Calculated properties

[TPSS] KP2 (Fd-3m) (remark: doubtful): formation energy from the elements = 0.11 eV/atom
[vdW-DF-cx] fcc Ni: average DOS within approximately ±0.2 eV of the Fermi level = 1.659 states/eV per atom, mean carrier speed at the Fermi energy = 2.811 10⁵ m/s, spin polarization near the Fermi level = -79.36 %, GH = 102.0 GPa, VRH-averaged elastic modulus E = 265.2 GPa, stiffness matrix element C11 = 303.8 GPa; vs experimental value: shear modulus = 76 GPa (fcc), Young's modulus = 210 GPa (fcc), C11 = 261 GPa
[MACE-MPA-0+D3(BJ) (machine-learned potential)] Ag5F3I2 (No. 71), under 1.5 GPa pressure: volume = 18.8 Å³/atom
[DFT-PBE] GeSi5N8 (No. 6), uniaxial [010] strain of +1%: energy difference ΔE with respect to the unstrained lattice = 1.591 meV per atom, uniaxial stress (tension positive) = 4.537 GPa
[PET-OMAD-S (machine-learned potential)] V6PN2 (No. 149): lowest q = 0 optical phonon frequency ν_opt (minus sign if imaginary) = 138.9 cm⁻¹
[EAM (force field)] AlCu2Ni (No. 160) (remark: doubtful: it relaxed to a cell whose proportions differ from the given one's by over 8%; without LO-TO splitting): highest-frequency Γ mode without LO–TO splitting = 285 cm⁻¹
[PET-OMat-S (machine-learned potential)] Sn2Hf2PI (No. 99) (remark: without LO-TO splitting): highest-frequency Γ mode without LO–TO splitting = 234 cm⁻¹
[MACE-MPA-0 (machine-learned potential)] AlGa3O6 (No. 155), R32 ordering, 50% unlike pairs: formation energy from the elements = -2.27 eV/atom
[DFT (LDA)] Tl3AsS3 (No. 160): average electron effective mass = 0.30 m_e
[DFT-PBE] In5P3As2 (No. 119): volume = 27.7 Å³/atom
[LDA+U] V2AsPO8 (No. 82): maximum atom-resolved spin moment = 1.827 μB
[PET-MAD-S 1.6 (machine-learned potential)] NiO2 (No. 194) (remark: doubtful: it includes the strain energy of another functional's geometry): energy relative to the I4/m phase = -56.28 meV per atom
[PET-OMat-S (machine-learned potential)] Pt3Zn2La (No. 65), uniaxial strain ∥ [010]: +1.6%, transverse dimensions constant: energy difference ΔE with respect to the unstrained lattice = 2.428 meV per atom, uniaxial stress (tension positive) = 2.576 GPa
[HSE03] SnSSe, sheet (remark: doubtful): IP = 6.24 eV
[DFT (LDA)] PtCd2Zn (P4/mmm): formation energy from the elements = -0.13 eV/atom
[DFT-PBE] HfZr2SiO8 (No. 82): hole conductivity effective mass (directional harmonic mean) = 2.180 m_e